Simulation summary

| Compound | Space group | System | Theory | Average outward breathing displacement of the defect's nearest neighbours [Å] | Largest atomic shift in the host crystal [Å] |
|---|---|---|---|---|---|
| In2AlN2As | P3m1, no. 156 | neutral V(N) center (next to 4 In), 24-atom cell | r2SCAN meta-GGA | -0.046 | 0.226 |
| Fe5PtPdNi | Pmm2 | neutral Ni vacancy, 32-atom cell | r2SCAN meta-GGA | -0.009 | 0.080 |
| ZrInSn | Cmcm, no. 63 | neutral V(Zr) center, 36-atom cell | r2SCAN meta-GGA | -0.041 | 0.114 |
| Sr2LaTaO6 | P2_1/c, no. 14 | neutral V(O) center (site 1 of 3), 40-atom cell | r2SCAN meta-GGA | 0.025 | 0.098 |
| NbVCo2Ge2 | Pm, no. 6 | neutral Nb(V) center (site 2 of 4), 48-atom cell | HSE06 hybrid DFT | 0.057 | 0.063 |
| alpha-manganic oxide | Ia-3, no. 206 | neutral V(Mn) center (site 1 of 2), 40-atom cell | r2SCAN meta-GGA | 0.322 | 0.377 |
| Ta2Pd | Fmmm, no. 69 | neutral V(Ta) center, 27-atom cell | r2SCAN meta-GGA | -0.044 | 0.133 |
| Ti4V2C3N3 | P4mm, no. 99 | neutral Vac(V) center (next to 5 C and 1 N), 48-atom cell | r2SCAN meta-GGA | 0.063 | 0.093 |